Simulation summary

TaPt [No. 63]
functional: BEEF-vdW
lowest optical phonon at the zone centre (negative if imaginary): 83.51 cm⁻¹

half-Heusler NaMgP
functional: HSE06
computed band gap: 2.4 eV

SrZnCdF6 [No. 149]
functional: WC
transverse speed of sound in a polycrystal: 2.193 km/s
elastic Debye temperature: 295.4 K

ThCdNAs [R-3m], -1.5% uniaxial strain along [11-20]
functional: HSE06
lattice constant c: 33.06 Å
density: 8.695 g/cm³
mean distance to the nearest neighbour: 2.447 Å
shortest distance from Th to its first shell of neighbours: 2.288 Å
longest distance from Th to its first shell of neighbours: 2.480 Å
mean transverse strain: 0.443 %